DFT results

When ordered Zr0.25Ti0.75AgIn [P-43m] is calculated with HSE06 hybrid DFT, the ω_max(Γ) of the simulation cell is 214.7 cm-1 and the mixing energy relative to ZrAgIn and TiAgIn in the F-43m structure is 8.469 meV per atom.
We ran rVV10 on Ti4Ta4Se3S [I4mm] and found that its compression modulus is 68 GPa.
When ordered Ga0.25Al0.75P0.25As0.75 [Amm2] (-1.5% (001) biaxial strain) is calculated with r2SCAN meta-GGA, the computed band gap is 1.6 eV.
We ran vdW-DF3-opt1 on VB3 [R-3m] and found that its D(E) averaged from about 0.2 eV below to about 0.2 eV above E_F is 0.297 states/eV per atom.